the (110) 180° domain wall in orthorhombic Pca21 Zr0.75Hf0.25O2 (with the tetragonal pattern reversed and the polar layers in register, cations ordered with one Hf in each 12-atom cell) was studied in r²SCAN (remark: not checked against measurements), where its wall energy equals 167 mJ/m², its barrier for the whole wall to move one step (with oxygen crossing the cation plane) equals 58.1 mJ/m² and its change in polarization across the wall (with oxygen crossing the cation plane) equals 136.4 μC/cm².

Within LDA on r2SCAN+rVV10 geometries, the 180° domain boundary on (10-10) in wurtzite Al0.667Sc0.167Ga0.167N (inversion domain boundary of zigzag IDB* type, one randomly generated alloy arrangement with 216 sites) (remark: not checked against measurements) is found to have a wall energy of 214 mJ/m² and a mean barrier for the wall to move one step, held flat of 433 mJ/m².